* a Si vacancy near the interface of SiO2 on relaxed Si0.5Ge0.5(001), 1.8 Å into the Si0.5Ge0.5 from interface 2, at a site bonded to 1 Ge + 1 O + 2 Si: HSE (remark: one site in one model; not converged with the cell's size; this method missed its lab check) trap energy ET − Ev in Si₀.₅Ge₀.₅ band-edge reference, vertical transition 0 → -1 0.39 eV, structural relaxation energy after vertical charging, q = 0 to q = -1 0.15 eV, trap energy ET − Ev in Si₀.₅Ge₀.₅ band-edge reference, vertical transition -1 → 0 0.10 eV, structural relaxation energy after vertical charging, q = -1 to q = 0 0.14 eV, mass-weighted atomic displacement on charge capture or emission, ΔQ (0/-1) 2.9 amu^½ Å